Formula & Space group & System & Method & Remark & Result \\
\hline
InPt2U2(100) surface & P4/mbm & film thickness 11.5 Å & PBEsol+D3(BJ)-ATM & not the ground state & work function Φ 3.3 eV \\
Cl2F2La2Se & R-3m & sheet, thickness 1 layer & rev-vdW-DF2 & - & E_vac − E_VBM 6.9 eV \\
La2Pt2Y & P4/mbm & Y_Pt^{0} center, 30 atoms per supercell & DFT (PBEsol) & - & density of states within about 0.4 eV of the Fermi energy 1.001 states/eV per atom \\
Cd4HgS4Se & R3m & - & PET-OMAD-S (machine-learned potential) & without LO-TO splitting & ω_max(Γ) 289 cm-1 \\
Al2Si2SO5 & Cm & - & DFT (r2SCAN) & - & elastic-constant Debye temperature T_D 748.9 K \\
Bi3SbTe2 & C2/c & - & DFT (r2SCAN) & doubtful: it relaxed to a cell whose proportions differ from the given one's by over 8% & V/N 33 Å³ per atom \\
ClLi(110) surface & F-43m & film thickness 15.4 Å & DFT-LDA & - & electron affinity (EA) 1.9 eV \\
Pd2Au3In3 & P31m & - & vdW-DF2 & - & density of states within about 0.4 eV of the Fermi energy 0.379 states/eV per atom \\
Cd4HgTe5 & Cm & (010) surface, 4.6 Å film & DFT (r2SCAN) & - & electron affinity (EA) 3.4 eV \\
Ir4P3SbScTa2Y & Pm & - & DFT (r2SCAN) & - & conduction-band effective mass 0.27 m₀ \\
HfNbSnTi(110) surface & P4mm & film thickness 9.9 Å & DFT (r2SCAN) & - & density of states within about 0.2 eV of the Fermi energy 0.959 states/eV per atom \\
HfNZr2(11-20) surface & R-3m & film thickness 4.8 Å & DFT (PBEsol) & - & work function Φ 3.3 eV \\
CdMgSeTe & I212121 & - & DFT (PBEsol) & - & formation energy -0.7 eV per atom \\
ordered Zr0.25Ti0.75Se2 & - & V_Se^{0} center (next to 2 Ti and 1 Zr) in a sheet, 36 atoms per supercell & hybrid DFT (HSE06) & doubtful & E_vac − E_VBM 5.3 eV \\
Ag5Cu4 & I4mm & V_Ag^{0} center (site 1 of 5), 36 atoms per supercell & DFT (PBEsol) & doubtful: it relaxed to a cell whose proportions differ from the given one's by over 8% & density of states within about 0.4 eV of the Fermi energy 0.290 states/eV per atom \\
L12 Pd3Sn & Pm-3m & - & hybrid DFT (HSE06) & - & calculated gap between the highest occupied and lowest unoccupied levels 0.000 eV \\